DFT results

Crystal  Space group  System  Theory  Remark  Result
gas-phase dipolar dissociation e⁻ + Te(SiH$_3$) → SiH$_3$⁺ + Te⁻ + e⁻  -  -  B2GP-PLYP-D3(BJ)//ωB97X-D3(BJ)  not checked against measurements  thermodynamic threshold (T = 0 K) 8.82 eV
aqueous complexation reaction [Ni(C$_3$H$_4$N$_2$)(H$_2$O)$_5$]2+ + C$_3$H$_4$N$_2$ = [Ni(C$_3$H$_4$N$_2$)$_2$(H$_2$O)$_4$]2+ + H$_2$O  -  ligand, in any protonation state: pyrazole  PBE0-D3(BJ)/SMD//B3LYP-D4 with no outer waters  the same calculation in ωB97M-V/SMD missed its lab check; the method's mean absolute error on like measurements is 8.8 log units  log K for binding at 25 °C 2.6
AlMe2Cl adsorbed on amorphous Al2O3 with 7.2 F per nm²  -  associative (non-dissociative) adsorption at 0.90 nm⁻²  RPA+rSE@PBEsol//r²SCAN+rVV10  not checked against measurements; one small patch, and a learned potential made the glass; counts from the monomer, though the vapour can be largely dimers; the surface is metastable, as it has a lower form; a bond of the surface opens  adsorption energy, negative when adsorption is favourable -1.85 eV
clean Ru(0001) surface  -  reaction Hf(NEtMe)4 → Hf(NEtMe)3* + NEtMe* (Hf(NEtMe)4 = tetrakis(ethylmethylamido)hafnium) at a full inhibitor layer of ethanol (bound by EtOH → C2H5O* + ½ H2; 5.7 per nm²), less one molecule per cell,, surface cell area 1.57 nm²  optB88-vdW//r²SCAN+rVV10  not checked against measurements; from a constrained structure, not a true saddle; the inhibitors move aside, over an unknown barrier  E$_{TS}$ relative to the separated reactants 0.15 eV; E$_a$ from the adsorbed state 1.12 eV; TS energy on the inhibited surface relative to that on the uninhibited surface, each at its best site 2.46 eV
α-quartz silicon(IV) oxide  -  $\mathrm{Nb_{Si}}$ defect, charge -1, spin 1, about C2 symmetry, nucleus: Si with 4 O at 1.58 to 1.63 Å, 3.2 Å from the atom with the most spin, mean of 2 alike  r²SCAN on HSE06 geometries  the isotropic part lacks core polarization  isotropic hyperfine interaction with the ²⁹Si nucleus -9.34 MHz; axial component b of the ²⁹Si hyperfine tensor (A∥ = a + 2b) -0.75 MHz
HF-mediated Y–O bond scission in the Y$_2$O$_3$ model cluster YCl$_2$(H$_2$O)-OY(OH)$_2$(H$_2$O) in water  -  1 M etchant, 3 extra explicit solvent waters, competing path to the lowest found, bond from metal to incoming group forms first  ωB97M-V/SMD//B3LYP-D4  this method missed its lab check; the metal has fewer neighbors than in many solids, so may react far more easily than its film; the metal may hold too few waters; ωB97M-V's barriers on metals are below measured ones; forms with a further bridge, which can be much lower, were left out  Gibbs free energy barrier at 25 °C (largest rise from the reactants or any preceding minimum) 51.3 kJ/mol
mono-H-terminated Si(100)-(2×1) (one H bonded to each dimer atom)  -  etch step (*O)2(*SiH)SiH + H2O2(g) → (*O)2SiH(OH) + *SiH(OH) (H2O2 breaking the Si-Si dimer bond; O inserted in two of its back bonds), 1.18 nm² supercell  r²SCAN+rVV10  -  length of the new Si-O bond in the product (shorter of two) 1.63 Å; length of the new Si-O bond in the product (longer of two) 1.64 Å
the reaction SiCl2N(CH3)2* → N(CH3)2* + SiCl2* on Si-terminated Mo3Si(110)  -  -  rev-vdW-DF2  this method missed its lab check  activation energy from the adsorbed reactant 0.62 eV
Ge–Ge bond-breaking reaction of N(CH$_3$)$_4$⁺/OH⁻ with GeH$_2$(GeH$_3$)-GeH$_3$, a cluster model for germanium, in water  -  3 more waters included explicitly, 1 mol dm⁻³ etchant with its components already associated, proceeds directly with no adduct  r²SCAN-D4/SMD//B3LYP-D4  this method missed its lab check; ωB97M-V's barriers for Ge and SiGe are far above those from measured etch rates  Gibbs free energy barrier at 25 °C (largest rise from the reactants or any preceding minimum) 95.7 kJ/mol; per-bond log10 TST rate (rate in s⁻¹) for 1 M preassociated etchant at T = 25 °C -4.0
In-Ga-Zn oxide (amorphous, 2:2:1 metal atomic ratio)  -  O atom (bonded to 2 In and 2 Ga; 3.56 Å from the defect) at interstitial H (charge -1; as H on metal; nearest metals Zn at 1.6 Å, In at 2.3 Å, In at 2.6 Å, Ga at 3.4 Å and In at 3.6 Å)  DFT-r2SCAN  such values missed their lab check; a learned potential made the glass; usually not the lowest form at this charge; the sign means little, as η is near 1  ¹⁷O quadrupolar coupling constant C_Q -2.68 MHz; quadrupole asymmetry parameter η 0.98
LuPtGe  Pnma  crystal structure from r2SCAN, cell edges b, a, c in order of increasing length  PBEsol + Boltzmann transport with a constant mean free path  the same calculation in r2SCAN missed its lab check; so anisotropic that a polycrystal's value can lie far from the mean  apparent carrier conc. n$_{Hall}$ at 295 K (from magnitude of avg. R$_H$) 3.39 ×10²² cm⁻³; μ$_H$/λ at 295 K (mean free path λ in nm) 1.07 cm² V⁻¹ s⁻¹
polar o-HfO$_2$ with 3.12% of the cations replaced by Be and 1.56% of the O sites left vacant as compensation  -  biaxially strained (0%) (001) film, one Hf$_{31}$BeO$_{63}$ special quasi-random supercell, monodomain state, direction 1 the long axis and direction 3 the polar axis, with P measured from fluorite  DFT (LDA)  not checked against measurements  33 component of the piezoelectric stress tensor e -1.77 C/m2; 31 component of the piezoelectric stress tensor e -1.18 C/m2; 32 component of the piezoelectric stress tensor e -1.46 C/m2; 15 component of the piezoelectric stress tensor e -0.05 C/m2; 24 component of the piezoelectric stress tensor e 0.67 C/m2